First-principles data

Cu2HgSnTeSe3 [Cm, #8]; r2SCAN + spin-orbit coupling (remark: The undoped crystal's own electrons and holes change the coefficient by 10 μV/K or more up to 10²⁰ per cm³ at 300 K, up to 10²⁰ at 600 K and up to 10²⁰ at 900 K, and the second set's often at heavier doping and lower temperature too. Those values, of which some even have their sign reversed, hang on the overlap, and on giving electrons and holes the same relaxation time. r2SCAN can close a real gap); undoped Seebeck coefficient α at 300 K (scattering rate ∝ DOS): -88 uV/K; undoped Seebeck coefficient α at 600 K (scattering rate ∝ DOS): -80 uV/K; undoped Seebeck coefficient α at 900 K (scattering rate ∝ DOS): -71 uV/K
barium yttrium oxide (BaY2O4) [Cmcm, #63]; r2SCAN; volume: 16 Å^3/atom
hafnium titanium sulfide (HfTiS6) [Pm, #6]; r2SCAN and r2SCAN+rVV10; electronic part of the relative permittivity (εel): 8.14; vibrational part of the static dielectric constant: 3.54; refr. index: 2.85; linear birefringence: 0.761; below-gap reflectance: 0.231; electronic dipole polarizability: 26.3 Å³ per formula unit
BiNiSbO6 [P42nm, #102]; r2SCAN+U; formation energy relative to the convex hull: 17 meV atom⁻¹; theoretical density: 7.54 g/cc; formation energy per atom including spin-orbit coupling: -1.279 eV atom⁻¹